Calculated properties

Formula; Symmetry; System; Theory; Remark; Result
reaction 3 MoH2Cp2(g) + 4/3 SiH3Cl(g) → Mo3Si(s) + 1/3 SiCl4(g) + 6 CpH(g) + 2 H2(g); -; -; ωB97M(2) with measured sublimation enthalpies and rev-vdW-DF2's formation energy of the solid; the same calculation in ωB97M-V missed its lab check; ΔH_298K for the reaction -0.65 eV
gas-phase dissociation SnMe3(NH2) → SnMe2(NH2) + CH3; -; -; CCSD(T)//ωB97X-D3(BJ); not checked against measurements; D_0 2.90 eV
pseudomorphic Re film on monolayer WSe2; -; -; r²SCAN+rVV10; "this method missed its lab check on wetting; a form with a torn or sheared substrate is lower"; "energy change per atom on transferring metal from its unstrained bulk to monolayer 1 (negative when it wets) 4.95 eV; ΔE per atom for adding monolayer 2 from unstrained bulk metal -1.00 eV; γ(1 ML/substrate) − γ(bare substrate), with μ_metal = E_bulk 8.41 J m⁻²; mean adatom binding energy in the first ML, gas-phase atom reference (positive = bound) 3.01 eV"
isolated slab of 10 cation layers cleaved from bulk rutile TiO2 (P42/mnm) along the (100) plane; -; clean slab; r²SCAN+rVV10; not checked against measurements; "in-plane polar displacement of cations relative to anions at the film centre (magnitude) 0.055 Å; magnitude of the cation off-centring relative to the anions, perpendicular to the surface, at the centre of the film 0.000 Å"
Si0.5Ge0.5(100)-(2×1), with one F on each dimer atom; -; "etch step F2(g) → F (on a further Ge) + F (on a further Si), with the surface's Ge-Si parted (the first reaction of F2 near the Si-Ge back bond of (*Ge)SiF3; once the site has reacted with 2 F2), at a site where one Ge atom starts bonded to Si at 2.36, Ge at 2.43, Ge at 2.44, Ge at 2.45 Å, 1.22 nm² cell"; r²SCAN+rVV10; "this method missed its lab check on barriers; another bond may react more easily; one random arrangement of the alloy; the saddle may be that of another motion"; "energy barrier from the adsorbed state 0.06 eV; saddle-point energy relative to the separated reactants -0.10 eV; activation barrier in the reverse direction 7.57 eV; overall barrier (largest rise from any state to a later one) 0.06 eV"
β-Si3N4(0001) with a NH2 coverage of 6.0 nm⁻² and a NH coverage of 6.0 nm⁻²; -; etch step (*N)2(*NH)Si(NH2) + H2O(g) → (*N)2Si(NH2)(OH)···*NH2 (H2O adding across the Si-N back bond (to *NH)), surface unit cell of 1.50 nm²; HSE06-D3(BJ)//r²SCAN+rVV10; r2SCAN+rVV10 missed its lab check on barriers; "energy barrier from the adsorbed state 1.97 eV; saddle-point energy relative to the separated reactants 1.57 eV; activation barrier in the reverse direction 0.56 eV"
a-InGaZnO4; -; Zn atom (bonded to 3 O at 1.90 to 1.92 Å), no defects, quench #8; r²SCAN; "such values missed their lab check; a learned potential made the glass"; "C_Q(⁶⁷Zn) 54.5 MHz; electric field gradient asymmetry parameter 0.05"
silica; P3_121; low-quartz structure, tension ∥ [10-10], all other σ_ij = 0; r²SCAN; -; "length of the most stretched Si–O bond at 10% tensile strain 1.626 Å; length of the most stretched Si–O bond at 12.5% tensile strain 1.634 Å; length of the most stretched Si–O bond at 15% tensile strain 1.642 Å; length of the most stretched Si–O bond at 17.5% tensile strain 1.652 Å; length of the most stretched Si–O bond at 20% tensile strain 1.663 Å; length of the most stretched Si–O bond at 22.5% tensile strain 1.677 Å"
BuOH adsorbed on 4H-SiC(0001), with one OH on each top Si atom; -; coverage 1.02 per nm², intact; ωB97M-V//r²SCAN+rVV10; "not checked against measurements; an idealized termination"; adsorption energy (negative if bound) -0.66 eV
CO at an sulfur site in freestanding monolayer 2H-MoS2; -; -; HSE; not checked against measurements; formation energy when neutral (from graphite, O2 gas and α-S) 1.44 eV
gaseous triethoxyarsine (As(OEt)3); -; "O atom (bonded to C and As; one of 3 alike), free molecule"; r²SCAN+rVV10; -; "O-C bond distance 1.43 Å; O-As bond distance 1.78 Å"
gas-phase reaction MoSF3⁻ → MoSF2 + F⁻; -; -; ωB97M-V//ωB97X-D3(BJ); not checked against measurements; 0 K dissociation energy 3.93 eV